Within r2SCAN+rVV10, Zn9Be2Mn2As2Te10 (P3m1) is found to have a largest atomic moment of 4.08 μB, a magnetisation of 0.00 T and a lead of parallel spins over the best other order of -282 meV per magnetic atom.
AgCl2 (C2/m) was studied in r2SCAN+rVV10, where its largest atomic moment equals 0.35 μB, its magnetisation equals 0.00 T and its lead of parallel spins over the best other order equals -25.5 meV per magnetic atom.
Ba2Mn2BeAs2Te2 (P-4m2) was studied in r2SCAN+rVV10, where its largest atomic moment equals 3.92 μB, its magnetisation equals 0.00 T and its lead of parallel spins over the best other order equals -453 meV per magnetic atom.
Within r2SCAN+U, CaVSi2O6 (C2/c) is found to have a largest atomic moment of 2.23 μB, a magnetisation of 0.00 T and a lead of parallel spins over the best other order of -71 meV per magnetic atom.
SrRuO5 (P6_422) was studied in DFT-r2SCAN (remark: the magnetic order is undecided), where its largest atomic moment equals 0.80 μB, its magnetisation equals 0.03 T and its lead of parallel spins over the best other order equals -9 meV per magnetic atom.
Within DFT-r2SCAN, TiAu6 (C2/m) is found to have a largest atomic moment of 0.57 μB, a magnetisation of 0.00 T, a size of the spin polarisation at Fermi level of 0.00 % and a lead of parallel spins over the best other order of -7 meV per magnetic atom.
NiGaO3 (R3) was studied in r2SCAN+U, where its largest atomic moment equals 1.65 μB, its magnetisation equals 0.25 T and its lead of parallel spins over the best other order equals 3 meV per magnetic atom.
Al2RuO6 (P-421m) was studied in DFT-r2SCAN, where its largest atomic moment equals 1.12 μB, its magnetisation equals 0.00 T, its size of the spin polarisation at Fermi level equals 0.00 % and its lead of parallel spins over the best other order equals -48 meV per magnetic atom.